At the PBE0-D3(BJ)/SMD//B3LYP-D4 with no outer waters level, the aqueous conversion of [TiF5(H2O)]⁻ (octahedral, singlet) to [TiF5]⁻ (trigonal bipyramidal, singlet) (balanced by liquid water) (remark: not checked against measurements) shows a standard Gibbs energy change at 25 °C of 5.0 kJ/mol. At the RPBE//rev-vdW-DF2 level, adsorbed Mo((CH3)3CN) on Mo(110) (remark: the same calculation in rev-vdW-DF2 missed its lab check; a bond is so stretched that an adsorbate may be little more than its pieces; a ligand is bound by another atom than usual) shows a formation energy (against Mo(s), CH4(g), NH3(g) and H2(g)) of 3.74 eV. At the optB88-vdW//rev-vdW-DF2 level, cyclo-C(CH2CH3)CH2CH2CH2CH2CH adsorbed on Ru(0001) (remark: the same calculation in rev-vdW-DF2 missed its lab check on binding energies) shows a harmonic free energy of adsorption at 10 Pa (200 °C) of -0.15 eV, a harmonic free energy of adsorption at 10 Pa (300 °C) of 0.14 eV and a harmonic free energy of adsorption at 10 Pa (400 °C) of 0.42 eV. At the CCSD(T)//ωB97X-D3(BJ) level, the gas-phase ion-pair formation e⁻ + SiH2(iPr) → SiH(iPr)⁺ + H⁻ + e⁻ (remark: not checked against measurements) shows a thermochemical threshold energy at 0 K of 10.13 eV. According to HSE06 (relaxed in HSE06), oxygen vacancy in amorphous In–Ga–Zn–O (In:Ga:Zn = 1:1:4) (mean over sites) (remark: a learned potential made the glass; not checked against measurements; the RPA puts such levels lower in energy; some of its traps are shallow in r2SCAN, and may ionise in a larger cell) has a transition level below conduction band (+2/0) of 0.01 eV, a transition level below conduction band (+2/0, after any downhill hop at each charge) of -0.12 eV and a transition level below conduction band (+2/0, with both charges kept at one site) of 0.20 eV. According to HSE06 ΔSCF on r²SCAN+rVV10 geometries, an S atom (in CH3S; bonded to C, and to Si of the surface) of reacted MeSH (split into CH3S (on Si) and H (on Si)) on bare Si(100) in the p(2×2) buckled-dimer reconstruction (coverage 0.85 per nm²) (remark: not checked against measurements; other products may be lower) has a core-level S 2p3/2 binding-energy shift (relative to S bonded to H and C in gaseous MeSH) of -2.20 eV. According to PBEsol (partly with r²SCAN force constants) + T-matrix and Boltzmann transport, the In_B defect in boron nitride (space group F-43m) (neutral, 1e20 defects/cm³) (remark: the same calculation in r2SCAN missed its lab check; from a small supercell, whose images affect the defect strongly) has a mean phonon-defect scattering rate (3 THz) of 4.1 ns⁻¹, a mean phonon-defect scattering rate (4 THz) of 37 ns⁻¹, a mean phonon-defect scattering rate (6 THz) of 380 ns⁻¹, a mean phonon-defect scattering rate (8 THz) of 75 ns⁻¹, a mean phonon-defect scattering rate (12 THz) of 72 ns⁻¹ and a mean phonon-defect scattering rate (16 THz) of 110 ns⁻¹. According to ωB97X-D3(BJ), the reactant complex for MoCl5 + cyclo[NHSiH2NHSiH2] → Mo(NHSiH2NHSiH2Cl)Cl4 in the gas phase (doublet; second reactant: a molecular model of a silazane ring of two Si; surface modeled: silicon nitride) has a total Hirshfeld charge on the first reactant's atoms of -0.10 e and a net spin population on the first reactant's atoms of 0.99. According to PBEsol on HSE06 geometries, the In_i defect in ZB indium phosphide (charge +2, spin 1/2, about Td symmetry, nucleus: In with 4 P at 2.54 to 2.64 Å, 5.26 Å from the atom with the most spin, mean of 4 alike) (remark: the isotropic part lacks core polarization) has an isotropic ¹¹⁵In hyperfine coupling a of 359 MHz and an axial ¹¹⁵In hyperfine coupling b (A∥ = a + 2b) of 25.2 MHz. At the HSE06 ΔSCF on r²SCAN+rVV10 geometries level, an F atom (bonded to Ti; one of 2 alike) of intact adsorbed TiF4 on β-Si3N4(0001) (6.0 NH2/nm², 6.0 NH/nm²) (coverage 0.67 per nm²) (remark: not checked against measurements) shows a core-level F 1s binding-energy shift (relative to F bonded to Ti in gaseous TiF4) of -4.10 eV. At the r²SCAN+rVV10 level, the reaction [CH3O3S]* + Hf(NMe2)4 → NMe2* + [CH3O3S]Hf(NMe2)3 (Hf(NMe2)4 = tetrakis(dimethylamido)hafnium) at a full inhibitor layer of methanesulfonic acid (bound by MeSO3H + OH* → CH3SO3* + H2O; 3.4 per nm²) on amorphous SiO2 with 4.1 OH per nm² (1.45 nm² cell) (remark: not checked against measurements; one patch of a glass that a learned potential made; the slab has a lower form) shows a reaction energy (from the separated reactants to the adsorbed products) of -1.58 eV. At the harmonic transition-state theory on r²SCAN+rVV10//rev-vdW-DF2 level, the reaction N2H4* → 2 NH2* on Ir(211) (remark: the same calculation in rev-vdW-DF2 missed its lab check on barriers) shows a log10 of the forward rate constant in s⁻¹ (200 °C) of 11.3, a log10 of the forward rate constant in s⁻¹ (300 °C) of 11.7, a log10 of the forward rate constant in s⁻¹ (400 °C) of 12.0, a log10 of the backward rate constant in s⁻¹ (300 °C, per site at unit coverages) of -11.3 and a log10 of the reaction probability per collision from the gas (300 °C) of 0.0. According to DFT-r2SCAN, the Re_Hf defect in monoclinic hafnium oxide (space group P21/c) (net spin 1 μB at charge +2 and 2 μB at charge +1) (remark: the host also self-traps holes; such barriers missed their lab check, and real ones can be far lower) has a classical capture barrier from the configuration-coordinate curves (hole capture at charge +1) of 0.07 eV and a Marcus capture barrier (hole capture at charge +1) of 0.05 eV. According to r²SCAN+rVV10, Sb-doped layered hexagonal AlN (16.7% of cation sites, layers held flat) (stress-free, one quasi-random Al40Sb8N48 cell) has a volume per cation site of 21.67 Å³ and a c/a ratio of 1.246. According to PBE0-D3(BJ)/SMD//B3LYP-D4, the aqueous cleavage of the Si-O bond of Si(CH3)3-OSi(OH)3 (a cluster model of a silylated oxide or low-k film) by water (3 further explicit waters, in pure water, direct path with no adduct) (remark: this method missed its lab check) has a Gibbs energy of the reactant complex relative to the separated reactants (25 °C) of 3.2 kJ/mol, a Gibbs energy of the transition state relative to the separated reactants (Si-O forms, Si-O breaks and 3 H transfers, 25 °C) of 150.3 kJ/mol and a Gibbs energy of the product complex relative to the separated reactants (25 °C) of 20.1 kJ/mol. According to r²SCAN+rVV10, the reaction P-O + NH3 → P-NH2 + H-O of one molecule with one P-O bond in glassy phosphosilicate network of composition Si32P4O74 with 0.125 P atoms per Si (at one 1.57 Å bond picked as typical, with the attacked P bonded to 4 O, and the leaving O to 1 P and 1 Si at an angle of 134° to the bond) (remark: the glass is a bond-switching model) has a zero-point correction to the energy of the molecule beside the bond before it reacts (relative to the free gas and the empty glass) of 0.05 eV. At the transition-state theory on rev-vdW-DF2//r²SCAN+rVV10 level, the etch step *Ti + *OH + HBr(g) → *Ti-Br + H2O(g) (HBr turning OH into H2O, with its Br going to Ti; once the site has reacted with 1 HBr) on SrTiO3(001) (tetragonal phase, TiO2 termination, no adsorbates) (1.21 nm² cell) (remark: not checked against measurements; a barrierless path may exist; the products lie above the transition state; the reference surface relaxed to a lower form) shows a log10 of the rate constant of crossing the barrier in s⁻¹ (from the adsorbed state, 25 °C) of 9.3, a log10 of the rate constant of crossing the barrier in s⁻¹ (from the adsorbed state, 250 °C) of 10.8 and a log10 of the rate constant of crossing the barrier in s⁻¹ (from the adsorbed state, 600 °C) of 11.7. At the DD-PBE0 level, oxygen vacancy in amorphous In–Ga–Zn–O (In:Ga:Zn = 2:3:1) (remark: a learned potential made the glass; may be too deep; leaves out levels buried in the valence band; some of its traps are shallow in r2SCAN, and may ionise in a larger cell) shows a standard deviation over sites of the filled Kohn-Sham defect level (charge 0) of 0.54 eV. According to r²SCAN ΔSCF on HSE06 geometries, a Zr atom (bonded to 5 O at 1.98 to 2.16 Å; 0.9 Å into the amorphous ZrO2 from the interface) in a stack of amorphous ZrO2 on amorphous SiO2 (remark: atoms' shifts narrowly missed their lab check; one small model of the interface) has a core-level Zr 3d binding-energy shift (relative to the mean line inside the amorphous ZrO2) of 0.23 eV. At the DFT-PBEsol level, a (111) superlattice of perovskite SrTiO3 and SrHfO3 (3 and 1 cation planes in turn, stress-free, space group P-1, pseudocubic axes a ≤ b ≤ c) (remark: the same calculation in r2SCAN+rVV10 missed its lab check; omits the quantum motion that keeps real SrTiO3 non-polar) shows a soft-mode frequency along a of 52 cm-1, a soft-mode frequency along b of 52 cm-1, a soft-mode frequency along c of 52 cm-1, a soft-mode share of the ionic permittivity along a of 0.14, a soft-mode share of the ionic permittivity along b of 0.88 and a soft-mode share of the ionic permittivity along c of 0.44. At the PBEsol on rescaled r²SCAN geometries level, an additional N atom in a-Ru50Ta50 (in one cell, at the highest saddle of the easiest endless path, with nearby atoms Ru 2.02, Ta 2.03, Ru 2.06, Ta 2.12, Ta 2.21, Ta 2.57 Å away, without zero-point energy) (remark: not checked against measurements; for H in metallic glasses such barriers are mostly above the measured ones; a learned potential made the glass) shows an activation energy of permeation (per atom, from N2 gas) of -0.35 eV and an activation energy of diffusion of 1.66 eV. At the r²SCAN + T-matrix and Boltzmann transport level, Ga on Al's site in zinc-blende AlAs (space group F-43m) (neutral) (remark: this method missed its lab check) shows a lattice thermal conductivity at 300 K (1e17 defects/cm³) of 100 W/(m K), a lattice thermal conductivity at 300 K (1e18 defects/cm³) of 99.5 W/(m K), a lattice thermal conductivity at 300 K (1e19 defects/cm³) of 91.3 W/(m K), a lattice thermal conductivity at 300 K (1e20 defects/cm³) of 58.7 W/(m K) and a lattice thermal conductivity at 300 K (1e21 defects/cm³) of 25.4 W/(m K). According to DFT-r2SCAN, O-vacancy defect near the interface of an amorphous HfO2 film on amorphous InGa3Zn2O8 (6.3 Å into the amorphous InGa3Zn2O8 from interface 1, total charge +2, reaction: H in the O vacancy + H on a nearby anion → the vacancy + H2) (remark: one path at one site in one model; the H2 is bound to the site; a doubtful saddle; the end was held apart, and is no minimum; no saddle lies above both ends; not checked against measurements) has a reverse barrier of 0.00 eV. At the ωB97M-V//ωB97X-D3(BJ) level, the gas-phase dissociative ionization e⁻ + Hacnac → CH3NHC(CH)CH3⁺ (rearranged) + CH3CO + 2 e⁻ (parent molecule: 4-methylamino-3-penten-2-one) shows a thermochemical threshold energy at 0 K of 9.18 eV.